First-principles data

Ca₂RhSb₂ [C2/m]
functional: r²SCAN+rVV10
wavelength (dip in reflectance): 660 nm
reflectance (dip in reflectance): 38 %

Sc3Ni20B6 [Fm-3m]
functional: r2SCAN
wavelength (dip in reflectance): 440 nm
reflectance (dip in reflectance): 46 %

Ag₄Al₄Ca [I4/m]
functional: r2SCAN
wavelength (dip in reflectance): 460 nm
reflectance (dip in reflectance): 59 %

AsRbRh [P4/nmm]
functional: r²SCAN+rVV10
wavelength (dip in reflectance): 680 nm
reflectance (dip in reflectance): 21 %

MnNi₃ [P6₃/mmc]
functional: r2SCAN
wavelength (dip in reflectance): 440 nm
reflectance (dip in reflectance): 56 %

Ir₄Sr₃Zn₄ [I4̄3m]
functional: r2SCAN
wavelength (dip in reflectance): 400 nm
reflectance (dip in reflectance): 37 %

CaRh₂SrZn [Imm2]
functional: r2SCAN
wavelength (dip in reflectance): 460 nm
reflectance (dip in reflectance): 42 %

CuZr₂ [I4/mmm]
functional: r2SCAN
wavelength (dip in reflectance): 610 nm
reflectance (dip in reflectance): 54 %

LaNi3Zn9 [C2/m]
functional: r2SCAN
wavelength (dip in reflectance): 580 nm
reflectance (dip in reflectance): 56 %

Ca₂In₃Rh [P6₃/mmc]
functional: r2SCAN
wavelength (dip in reflectance): 570 nm
reflectance (dip in reflectance): 54 %

Y2CrAgC [P4/mmm]
functional: r2SCAN
wavelength (dip in reflectance): 550 nm
reflectance (dip in reflectance): 39 %

OSb₂Sr₃ [Cmcm]
functional: r²SCAN+rVV10
wavelength (dip in reflectance): 460 nm
reflectance (dip in reflectance): 18 %

ordered Cu₄Te₀.₅S₂.₅ [F4̄3m]
functional: r2SCAN
wavelength (dip in reflectance): 640 nm
reflectance (dip in reflectance): 7 %

Au₂CNTa₄ [P3̄m1]
functional: r2SCAN
wavelength (dip in reflectance): 480 nm
reflectance (dip in reflectance): 48 %

Au₃Ca₂P [Pmm2]
functional: r2SCAN
wavelength (dip in reflectance): 560 nm
reflectance (dip in reflectance): 35 %

Ca₃Ge₄Rh₄ [I4̄3m]
functional: r2SCAN
wavelength (dip in reflectance): 540 nm
reflectance (dip in reflectance): 42 %

MnPtTi₂ [Fm3̄m]
functional: r2SCAN
wavelength (dip in reflectance): 440 nm
reflectance (dip in reflectance): 40 %

Al₂BLaTc₂ [P4/mmm]
functional: r2SCAN
wavelength (dip in reflectance): 490 nm
reflectance (dip in reflectance): 33 %

Rh₅Sc₆Zn [Immm]
functional: r2SCAN
wavelength (dip in reflectance): 480 nm
reflectance (dip in reflectance): 30 %

GaMgNiSc [F4̄3m]
functional: r2SCAN
wavelength (dip in reflectance): 460 nm
reflectance (dip in reflectance): 36 %

Y8GaP3Te4 [R-3m]
functional: r²SCAN+rVV10
wavelength (dip in reflectance): 600 nm
reflectance (dip in reflectance): 24 %

Rb3Sr(BO3)2 [P-3m1]
functional: r2SCAN
wavelength (dip in reflectance): 700 nm
reflectance (dip in reflectance): 2 %

Sc2TaRh9 [P4/mmm]
functional: r2SCAN
wavelength (dip in reflectance): 440 nm
reflectance (dip in reflectance): 51 %

HfSb [P6₃/mmc]
functional: r2SCAN
wavelength (dip in reflectance): 570 nm
reflectance (dip in reflectance): 40 %

Sc2ZnAl3 [Pmm2]
functional: r2SCAN
wavelength (dip in reflectance): 460 nm
reflectance (dip in reflectance): 45 %

CoPt₂Ti₃ [P4/mmm]
functional: r2SCAN
wavelength (dip in reflectance): 420 nm
reflectance (dip in reflectance): 46 %

ordered Nb₃In₀.₂₅Ga₀.₇₅ [Pmmm]
functional: r2SCAN
wavelength (dip in reflectance): 480 nm
reflectance (dip in reflectance): 53 %

Pd₄Ti₂Zn₃ [C2/m]
functional: r2SCAN
wavelength (dip in reflectance): 480 nm
reflectance (dip in reflectance): 50 %

Al₂Hf₆Pt [P6̄2m]
functional: r2SCAN
wavelength (dip in reflectance): 610 nm
reflectance (dip in reflectance): 49 %

Mg2Ag4In3 [R-3m]
functional: r2SCAN
wavelength (dip in reflectance): 660 nm
reflectance (dip in reflectance): 64 %

AlBi₃Hf₂ [P4̄m2]
functional: r2SCAN
wavelength (dip in reflectance): 690 nm
reflectance (dip in reflectance): 46 %

Al₃CePd₂ [P6/mmm]
functional: r2SCAN
wavelength (dip in reflectance): 480 nm
reflectance (dip in reflectance): 36 %